DFT results

* MnFe2CoNi2(110) slab [#123], 3.4 Å slab: GGA-PBEsol DOS within ~0.2 eV of EF 1.136 states/eV per atom, degree of spin polarisation around EF -47.52 %
* MgIn2SeSTe2 [#1]: PET-OMat-S (machine-learned potential) V/N 32.5 Å³ per atom
* MnFeSi2 [#123]: SCAN+rVV10 (remark: doubtful: a missing or small moment may come from starting with too little spin, or none) DOS within ~0.4 eV of EF 0.707 states/eV per atom
* BaAuAl6 [#123], neutral Ba on the Al site (Ba_Al) (5-fold site), 32-atom cell, chemical potentials of the pure elements: PET-OMAD-S (machine-learned potential) formation energy E_f 1.19 eV
* Ir4Pt5 [I4/mmm]: GGA-PBEsol computed energy band gap 0.00 eV
* Cd4ZnSeTe4 [I-4m2]: HSE computed maximum gap around the Fermi energy 1.474 eV, computed highest occupied to lowest unoccupied eigenvalue gap 1.474 eV
* ZrPt4S5Se5 [#8]: HSE06+D3(BJ) ΔHf -0.72 eV atom⁻¹
* V16ON [#65]: HSE computed energy band gap 0.00 eV
* CsNaTe(100) slab [#129], 10.5 Å slab: HSE computed energy band gap 2.49 eV
* Zr4NiGa(101) slab [#124], 6.1 Å slab: HSE DOS within ~0.2 eV of EF 0.762 states/eV per atom
* Ti2TaMoPt4Al8 [#42]: r²SCAN DOS within ~0.4 eV of EF 0.647 states/eV per atom, mixing energy relative to TiMoPt2Al4 and TiTaPt2Al4 in the Pmm2 structure -0.508 meV per atom
* Hf2Mo2C3 [C2/m], (001) surface, 5.2 Å film: GGA-PBEsol surface energy σ 2.59 J/m^2
* MgSnFeF6(100) slab [#5], 7.9 Å slab: HSE computed energy band gap 3.81 eV
* TiMo3S7Se [#6], Cl dopant on a S site (Cl_S) (site 6 of 7), substituted fraction x = 1/28: LDA DOS within ~0.4 eV of EF 0.310 states/eV per atom
* Ca2GeS4 [#70]: HISS+SOC computed smallest valence-to-conduction band gap at the same k-point 3.700 eV, reciprocal of the direction-averaged inverse hole effective mass 0.860 m0
* RbScFeCl6 [#149], neutral Rb self-interstitial (Rb_i), 27-atom cell, chemical potentials of the pure elements: PET-OMat-S (machine-learned potential) formation energy E_f -1.38 eV